SrEr2Se4 (Pnma, No. 62) by r²SCAN+rVV10 → elastic tensor component C44 39.0 GPa, elastic tensor component C55 24.3 GPa, elastic tensor component C66 29.1 GPa
La3GdHf4O14 (R-3m) by DFT-r2SCAN → N_v at room temperature 1.3e+20 per cm³, spacing between the uppermost valence band and the next one of like spin 0.00 eV, magnitude of the VBM offset between spin channels 0.01 eV
K3InSb2 (Ibam, No. 72) by DFT-HSE06 → computed smallest direct band-gap energy E_g,dir 1.45 eV, computed band gap with SOC 1.24 eV, computed smallest same-k valence-to-conduction gap with SOC 1.24 eV
PdCu14Si (Amm2) by DFT-r2SCAN → plasma energy 5.59 eV, v_F,rms 6.66 ×10⁵ m/s, ρλ 11.3 ×10⁻¹⁶ Ω m², lowest plasma frequency ω_p 5.50 eV, maximum plasma energy ħω_p 5.67 eV, ρλ along the most favorable axis 11.1 ×10⁻¹⁶ Ω m²